Computed values

Formula, Symmetry, Theory, Atomic volume [Å³/atom]
YInGaAlN4, "Cm, monoclinic", DFT (r2SCAN), 13.8